DFT results

DFT-HSE06 gives Bi2NiO6 (P4_2/mnm) (remark: doubtful) a largest spin moment on one atom of 1.625 μB. DFT (LDA) gives a (010)-oriented AlAsGa3P3 surface (Pmm2) (slab thickness = 9.7 Å) (remark: doubtful: it includes the strain energy of another functional's geometry) a surface energy of 1.0 J/m2.